optB86b-vdW run on monolayer H-MoTe2 on a polar monolayer of α-In2Se3, 2×2 on √3×√3 cells, rotated by 30°, the polar layer strained to fit, the polar layer's dipole away from H-MoTe2, which lies on its sixfold side (remark: not checked against measurements; rough, as the gap is nearly or fully closed) finished: step in the planar-averaged electrostatic potential, upper vacuum minus lower = -0.645 V